DFT results

We ran DFT-HSE06 on Al-site Pb (PbAl) in alpha-aluminum(III) oxide [R-3c, no. 167] (most stable configuration of each charge state) (remark: not checked against measurements) and found that its minimum eigenvalue of the elastic dipole tensor P(q = +1), electron chemical potential at the VBM (positive for a defect that expands the host) is 19.0 eV, its intermediate principal double-force moment of the defect (elastic dipole, positive = expansive), charge +1, Fermi level at the top of the valence band is 19.0 eV and its most positive principal value of the elastic dipole tensor for charge state +1, Fermi level pinned at the VBM (positive for an expansive defect) is 22.4 eV.
We ran r2SCAN+rVV10 on a surface Zn atom (bonded to 2 F and O, and to Cl of the adsorbate; 1.2 Å below the adsorbate-free surface's top heavy atom) beside reacted TaCl5 (split into Cl4Ta (on F, O and Zn) and Cl (on Zn)) on wurtzite ZnO(10-10) bearing 11.9 F per nm² after fluorination (coverage = 0.75/nm2) (remark: the surface is metastable, as it has a lower form; other products may be lower) and found that its min. Zn-F bond distance is 1.90 angstrom, its longest Zn–F bond length is 1.94 angstrom, its bond distance R(Zn–O) is 1.93 angstrom and its Zn(surface)-Cl(adsorbate) bond distance is 2.35 angstrom.
We ran DFT-r2SCAN on an O atom (bonded to 3 In and 1 Zn; 3.92 Å from the defect) at interstitial H (charge -1; as a hydroxyl; nearest metals In at 2.6 Å, In at 2.6 Å, In at 2.6 Å, Ga at 2.7 Å and Zn at 2.9 Å) in amorphous indium gallium zinc oxide with an atomic ratio of In:Ga:Zn = 5:1:6 (remark: not checked against measurements; a learned potential made the glass; it may ionize in a larger cell; metals trap two of the electrons, and in HSE06 such forms are almost never as stable as charge +1; includes a lasting rearrangement of the glass; without the cell's charged background, about 0.2 eV higher per unit of positive charge; with the core hole its sign may differ) and found that its O 1s binding energy shift without final-state effects, relative to the O average in the defect-free film is -0.48 eV and its O 1s BE shift (initial state only, same atom, defective minus pristine) is -0.16 eV.
We ran DFT-r2SCAN on interstitial O at the B core of the 30° Shockley partial in boron monoarsenide [F-43m, no. 216] (Burgers vector 1/6⟨112⟩, line along ⟨110⟩, glide plane (111), core structure: glide set, with its core atoms paired along the line, one defect per 13.5 Å of line) (remark: this method missed its lab check in Si) and found that its defect–dislocation interaction energy, attraction counted as positive, Fermi energy 0.11 eV above the valence band edge is 2.24 eV and its defect–dislocation interaction energy, attraction counted as positive, Fermi energy 0.7 eV above the valence band edge is 2.24 eV.